{"formula": "the first transition state in the aqueous cleavage of the Si-C bond of Si(OH)3-CH2OH (a cluster model of a low-k film, as made or after a plasma) by F⁻", "case": "3 further explicit waters, etchant at 1 mol/L, associative path; at this point: Si-F forms", "xc": "ωB97M-V/SMD//B3LYP-D4", "Si-C Wiberg bond order (bond to the leaving group)": 0.74, "partial charge on the central Si from IAO population analysis [e]": 1.79, "IAO partial charge of the leaving carbon atom [e]": -0.48, "Wiberg bond index (WBI) for the incipient Si–F bond": 0.23}
{"formula": "the intermediate in the aqueous cleavage of the Si-C bond of Si(OSiH3)3-CH3 (a cluster model of a low-k organosilicate) by HF with H3O⁺", "case": "3 further explicit waters, etchant at 1 mol/L, its parts already together, associative path; at this point: adduct", "xc": "ωB97M-V/SMD//B3LYP-D4", "Si-C Wiberg bond order (bond to the leaving group)": 0.80, "partial charge on the central Si from IAO population analysis [e]": 1.79, "IAO partial charge of the leaving carbon atom [e]": -0.91, "Si–F Wiberg index for the newly created bond": 0.34}
{"formula": "intermediate in the aqueous cleavage of the Si-C bond of Si(OH)3-C2H5 (a cluster model of a low-k film, as made or after a plasma) by F⁻", "case": "3 further explicit waters, etchant at 1 mol/L, associative path; at this point: adduct", "xc": "ωB97M-V/SMD//B3LYP-D4", "Si-C Wiberg bond order (bond to the leaving group)": 0.74, "partial charge on the central Si from IAO population analysis [e]": 1.81, "IAO partial charge of the leaving carbon atom [e]": -0.72, "Si–F Wiberg index for the newly created bond": 0.43}
{"formula": "3rd TS of Si-C scission in SiCN wet etching (etchant HF, water solvent, cluster model Si(NH2)3-CH2SiH3)", "case": "3 further explicit waters, etchant at 1 mol/L, associative path; at this point: Si-C breaks and H transfer", "xc": "ωB97M-V/SMD//B3LYP-D4", "Si-C Wiberg bond order (bond to the leaving group)": 0.15, "partial charge on the central Si from IAO population analysis [e]": 1.81, "IAO partial charge of the leaving carbon atom [e]": -1.21}
{"formula": "first transition state in the aqueous cleavage of the Si-C bond of Si(CH2SiH3)2F-CH2SiH3 (a cluster model of SiC or SiCO) by OH⁻", "case": "3 further explicit waters, etchant at 1 mol/L, associative path; at this point: Si-O forms", "xc": "ωB97M-V/SMD//B3LYP-D4", "Si-C Wiberg bond order (bond to the leaving group)": 0.82, "partial charge on the central Si from IAO population analysis [e]": 1.61, "IAO partial charge of the leaving carbon atom [e]": -1.09, "Wiberg bond index (WBI) for the incipient Si–O bond": 0.09}
{"formula": "first transition state in the aqueous cleavage of the Si-C bond of Si(CH3)2(OH)-CH3 (a cluster model of a low-k organosilicate) by HF", "case": "3 further explicit waters, etchant at 1 mol/L, dissociative path; at this point: Si-C breaks and H transfer", "xc": "ωB97M-V/SMD//B3LYP-D4", "Si-C Wiberg bond order (bond to the leaving group)": 0.43, "partial charge on the central Si from IAO population analysis [e]": 1.67, "IAO partial charge of the leaving carbon atom [e]": -0.88}
{"formula": "the first transition state in the aqueous cleavage of the Si-C bond of Si(OH)3-CH3 (a cluster model of a low-k organosilicate) by F⁻", "case": "3 further explicit waters, etchant at 1 mol/L, associative path; at this point: Si-F forms", "xc": "ωB97M-V/SMD//B3LYP-D4", "Si-C Wiberg bond order (bond to the leaving group)": 0.78, "partial charge on the central Si from IAO population analysis [e]": 1.82, "IAO partial charge of the leaving carbon atom [e]": -0.93, "Wiberg bond index (WBI) for the incipient Si–F bond": 0.22}
{"formula": "second transition state in the aqueous cleavage of the Si-C bond of Si(OH)3-CH2SiH3 (a cluster model of SiC or SiCO) by F⁻", "case": "no further explicit waters, etchant at 1 mol/L, associative path; at this point: Si-C breaks and H transfer", "xc": "ωB97M-V/SMD//B3LYP-D4", "Si-C Wiberg bond order (bond to the leaving group)": 0.12, "partial charge on the central Si from IAO population analysis [e]": 1.96, "IAO partial charge of the leaving carbon atom [e]": -1.24}
{"formula": "intermediate in the aqueous cleavage of the Si-C bond of SiF3-CH(SiH3)2 (a cluster model of SiC or SiCO) by F⁻", "case": "3 further explicit waters, etchant at 1 mol/L, associative path; at this point: adduct", "xc": "ωB97M-V/SMD//B3LYP-D4", "Si-C Wiberg bond order (bond to the leaving group)": 0.66, "partial charge on the central Si from IAO population analysis [e]": 1.89, "IAO partial charge of the leaving carbon atom [e]": -1.28, "Si–O Wiberg index for the newly created bond": 0.34}